Calculated properties

Cu(111)-adsorbed Si(CH3)(OC(CF3)(CHC(CF3)(O))) was studied in rev-vdW-DF2, where its shortest bond from adsorbate Si to surface Cu equals 2.28 Å, its shortest bond from adsorbate C to surface Cu equals 2.07 Å, its shortest bond from adsorbate O to surface Cu equals 2.12 Å, its C-Si bond length within the adsorbate equals 1.87 Å, its Si-O bond length within the adsorbate equals 1.66 Å and its longest O-C bond length within the adsorbate equals 1.42 Å.